formula & symmetry & functional & ΔH$_{f}$ [eV/atom] \\
\hline
HfTi$_{2}$Rh & Immm, #71 & r²SCAN & -0.5 \\
Rb$_{6}$SeI$_{2}$Br$_{2}$ & C2/m, #12 & r2SCAN+rVV10 & -1.6 \\
NaU3O5S3 & P-62m & r²SCAN & -2.7 \\
LaIrPdSn$_{2}$ & P4/nmm, #129 & r²SCAN & -0.8 \\
Sc$_{6}$TeSe$_{3}$ & P2$_{1}$/m, #11 & r²SCAN & -1.3 \\
HfGe & P6$_{3}$/mmc, #194 & r²SCAN & -0.7 \\
RbH2AsO3Se & Cm & r²SCAN & -1.2 \\
FrYPo$_{2}$ & P6$_{3}$/mmc, #194 & r2SCAN+rVV10 & -1.4 \\
Ba$_{3}$AgBiO$_{6}$ & R$\bar{3}$c, #167 & r²SCAN & -2.0 \\
antiperovskite Ti$_{3}$InN & - & r²SCAN & -1.0 \\
Dy$_{3}$Ir$_{3}$Ga$_{8}$ & Immm, #71 & r²SCAN & -0.8 \\
Ba$_{2}$Au$_{6}$AlSi & Immm, #71 & r²SCAN & -0.6 \\
KCa$_{2}$NpO$_{6}$ & R3, #146 & r²SCAN & -2.9 \\
BaCaBiI & R-3m & r2SCAN+rVV10 & -1.5 \\
MoRu$_{4}$Ga$_{3}$ & I4/mmm, #139 & r²SCAN & -0.3 \\
Sr2LuRhO6 & P21/c & r²SCAN & -2.6 \\
Tl$_{2}$BiU$_{3}$O$_{12}$ & R$\bar{3}$m, #166 & r²SCAN & -2.5 \\
C20S2F14 & C2/m & r2SCAN+rVV10 & -0.8 \\
C$_{14}$H$_{14}$Cl$_{2}$HgN$_{2}$O & P$\bar{1}$, #2 & r2SCAN+rVV10 & -0.1 \\
Ba$_{2}$Pt$_{3}$AuSn$_{4}$ & P$\bar{4}$m2, #115 & r²SCAN & -0.8 \\
CeCoSnH$_{2}$ & P6$_{3}$/mmc, #194 & r²SCAN & -0.5 \\
Ca$_{3}$Pd$_{7}$Si$_{4}$ & C2/m, #12 & r²SCAN & -0.8 \\
K$_{4}$Y$_{3}$PaS$_{8}$ & R$\bar{3}$m, #166 & r2SCAN+rVV10 & -2.1 \\
Sr2CaMgSe4 & P2/m & r2SCAN+rVV10 & -2.1 \\
Y2ScAg & P4mm & r²SCAN & -0.1 \\
Nb3V3Ir2 & R32 & r²SCAN & -0.5 \\
Ag3US4 & P2/c & r²SCAN & -0.8 \\
Li$_{4}$MnSnW$_{2}$O$_{12}$ & P1, #1 & r2SCAN+U & -2.2 \\
ScZn$_{4}$Ga$_{2}$ & Cmmm, #65 & r²SCAN & -0.2 \\
La2Co3Ni & R-3m & r²SCAN & -0.1 \\
Ti$_{5}$Au$_{2}$Al & I4/mmm, #139 & r²SCAN & -0.4 \\
LaPmBr$_{5}$ & P2$_{1}$/m, #11 & r2SCAN+rVV10 & -2.2 \\